Calculations on Ag1 In7 [P6̄m2] with vdW-DF-cx (remark: doubtful: it includes the strain energy of another functional's geometry) yield an enthalpy of mixing ΔH_mix with respect to pure P63/mmc silver and P63/mmc indium of 44.70 meV/atom.